Calculated properties

When a B–Cd defect pair (B(Ga)–Cd(Ga)) in hexagonal GaN (net charge -1 e) is calculated with r2SCAN, the QTAIM charge of a single N atom 1.1 Å away from the defect centre is -1.75 e, the mean Bader charge on 2 N atoms at 2.3 Å from the defect centre is -1.71 e, the mean Bader charge on 2 Ga atoms at 2.7 Å from the defect centre is 1.60 e, the mean Bader charge on 2 N atoms at 2.7 Å from the defect centre is -1.59 e, the QTAIM charge of a single N atom 3.1 Å away from the defect centre is -1.72 e and the QTAIM charge of a single Ga atom 3.5 Å away from the defect centre is 1.60 e. When a Si–Ta defect pair (Si(Hf)–Ta(Hf)) in ordered Hf0.5Zr0.5O2 [Pc] (polar orthorhombic phase, Hf and Zr in alternate (001) planes, charge 0, spin 1/2, about C1 symmetry, nucleus: Zr with 7 O at 2.06 to 2.26 Å, 3.35 Å from the atom with the most spin) is calculated with PBEsol on HSE06 geometries (remark: this charge is never the stable one), the spin density integrated over the atom's Voronoi cell is 0.044 electrons. When GaSb (F-43m) at 6.25% S occupancy of the Sb site (1.1×10²¹ S atoms per cm³) (periodically arranged neutral impurities, cell dimensions from r2SCAN+rVV10 for the undoped crystal, no spin-orbit interaction) is calculated with HSE06 on r2SCAN geometries (remark: this method missed its lab check), the theoretical Δ(E_C − E_V) of the pristine host with the same density n of jellium-compensated electrons is -0.010 eV. We ran r2SCAN on Ru2Al3 [I4/mmm] (Os2Al3-type, (001)[010] shear, other stress components relaxed) (remark: this method missed its lab check) and found that its τ_ideal (true shear stress, first peak) is 17.8 GPa and its theoretical shear strength normalised by the shear modulus is 0.142. We ran r2SCAN-D4//ωB97X-D3(BJ) on the gas-phase dissociative electron attachment e⁻ + TaCl3(OiPr)2 → TaCl2(OiPr)2 + Cl⁻ (remark: not checked against measurements) and found that its thermodynamic energy threshold E_thr at 0 K is 0.75 eV. We ran r2SCAN+rVV10//rev-vdW-DF2 on the reaction Ti(CH3CH(CH3)O)4* → Ti(CH3CH(CH3)O)3* + CH3CH(CH3)O* on Si-terminated C54-TiSi2(111) precovered with 7.7 CH3 per nm² (slab cell with a surface area of 1.82 nm²) (remark: the same calculation in rev-vdW-DF2 missed its lab check on clean surfaces' barriers; the surface itself rearranges; the layer rearranges into a higher form than its reference, and a lower one may exist; a lower path, on which other bonds change too, may exist; it binds differently on the clean surface) and found that its transition-state destabilization relative to the clean surface, both energies referenced to the gas (positive = less stable) is 2.58 eV. We ran transition-state theory on rev-vdW-DF2//r2SCAN+rVV10 on the reaction O-H* + AlEt3 → O-AlEt2* + C2H6 (first ligand exchange) on monoclinic HfO2(001) bearing 7.6 bridging OH per nm² (hydroxylated) (A_cell = 1.06 nm²) (remark: r2SCAN+rVV10 missed its lab check on barriers) and found that its log10 k for the surface reaction of the adsorbed reactant (k in s⁻¹, 100 °C) is 10.9, its log10 k for the surface reaction of the adsorbed reactant (k in s⁻¹, 200 °C) is 11.3, its log10 k for the surface reaction of the adsorbed reactant (k in s⁻¹, 300 °C) is 11.6 and its log10 k for the surface reaction of the adsorbed reactant (k in s⁻¹, 400 °C) is 11.8. We ran harmonic transition-state theory on RPBE//rev-vdW-DF2 on the transfer of one chlorine atom from RhCl(CO)2* to the surface, leaving Rh(CO)2*, on H-modified RhAl(110) (Al/Rh-terminated, 11.9 preadsorbed H/nm²) (slab cell with a surface area of 1.01 nm²) (remark: the barrier may be too high, as the path starts above the reactants' lowest state; the saddle has no imaginary mode on a rigid slab; may be too fast, as any rise to the separated fragments isn't counted) and found that its log10 k_f(200 °C) in s⁻¹ is 8.0, its log10 k_f(300 °C) in s⁻¹ is 8.9, its log10 k_f(400 °C) in s⁻¹ is 9.6 and its log10 of the unblocked reaction probability per gas-surface encounter at 300 °C (no blocking by the layer) is 0.0. When the reaction NH2(g) + H* → NH3(g) (abstraction by a radical) at a surface C atom on H-saturated diamond(111) (in-plane supercell area 0.88 nm²) is calculated with RPBE//r2SCAN+rVV10 (remark: not checked against measurements), the adsorption energy before reaction (negative if bound) is 0.00 eV, the energy of reaction between isolated reactants and isolated products is -0.54 eV, the reaction energy from separated reactants to adsorbed products, before desorption is -0.52 eV and the product desorption energy is -0.03 eV. When a C–P defect pair (C(O)–P(Si)) in α-quartz SiO2 (total magnetic moment 2 μB for q = +1 and 1 μB for q = 0) is calculated with r2SCAN (remark: this method missed its lab check), the (+1/0) charge transition level above the VBM is 2.37 eV and the (+1/0) charge transition level below the CBM is 4.24 eV. We ran a mean-field microkinetic model on rev-vdW-DF2 (worse than guessing on published processes) on thermal ALD of NiSi on Ni/Si-terminated NiSi(111) from Ni(dmap)2, then Si3H8 (doses: 10 Pa for 2 s then 100 Pa for 10 s, with 5 s purges, dmap: 1-dimethylamino-2-propoxide) (remark: this model missed its lab check; the precursor already loosens a ligand as it lands; the model has no sink for the precursor's carbon, so any that stays limits growth; saturation is unsure, as dense layers rebuild the surface; no growth of NiSi, with solid SiO2 favoured; that may be false, as this functional puts deposition too far uphill) and found that its net growth per cycle (GPC) of Ni at 100 °C is 0.00 atoms/nm², its net growth per cycle (GPC) of Ni at 400 °C is 0.00 atoms/nm² and its net growth per cycle (GPC) of Si at 400 °C is 0.00 atoms/nm². We ran r2SCAN on an In atom (bonded to 4 O at 1.98 to 2.05 Å) in amorphous indium gallium oxide with an atomic In:Ga ratio of 2:1 (sample 6, generated by quenching, no defect introduced) (remark: such values missed their lab check, which had only other elements; a learned potential made the glass; the sign means little, as η is near 1) and found that its ¹¹⁵In NMR quadrupolar coupling parameter C_Q is 204 MHz and its EFG tensor asymmetry is 0.96.